{"formula": "barium zirconium ruthenium oxide (Ba3ZrRu2O9)", "sg": "P6_3/mmc", "case": "Pb-for-Ru substitution, 1 out of 4", "xc": "HSE06", "remark": "doubtful: the cells may be in different spin or electronic states, so their differences needn't come from the stated change", "density of states N(E) averaged over approximately E_F ± 0.4 eV [states/eV per atom]": 0.072}
{"formula": "CaSc4Ga5", "sg": "P4/mmm", "xc": "PET-OMAD-S (machine-learned potential)", "mean atomic volume [Å³ per atom]": 19}
{"formula": "mercury thallium fluoride (HgTl2F2)", "sg": "I4/mmm", "case": "neutral interstitial Tl, 25 atoms/cell", "xc": "r²SCAN", "calculated max. energy gap near E_F [eV]": 1.149, "calculated energy of the lowest unoccupied state relative to the highest occupied state [eV]": 0.000}
{"formula": "Hg2STe", "sg": "I-42d", "xc": "r²SCAN", "mean atomic volume [Å³ per atom]": 30}
{"formula": "Cs2Ag2HfSe4", "sg": "C222", "case": "neutral Hf vacancy, 36-atom cell, from the pure elements", "xc": "r²SCAN", "defect formation enthalpy ΔH_f [eV]": 7.1}
{"formula": "hafnium nickel aluminum arsenide (Hf2Ni2AlAs)", "sg": "I-42d", "xc": "r²SCAN", "remark": "doubtful", "electron band mass [m₀]": 0.64}
{"formula": "NiAs-type PtSn", "sg": "P63/mmc", "case": "Ir substituting for Pt, 1 in 16", "xc": "AM05", "remark": "doubtful: it includes the strain energy of another functional's geometry", "ΔE_sub [eV]": 0.6}
{"formula": "potassium palladium sulfide (K2PdS2)", "sg": "Cmc2_1", "case": "(010)-oriented surface, t_film = 5.7 Å", "xc": "HISS+SOC", "IP [eV]": 3.7}